Calculated properties

Formula & Symmetry & Theory & Remark & ΔE$_{mix}$ vs. P6/mmm V$_4$Ni$_3$ and P6/mmm V$_4$Pd$_3$ [meV per atom] \\
\hline
V4NiPd2 & Cmmm & mBEEF & doubtful: it includes the strain energy of another functional's geometry & -3.222 \\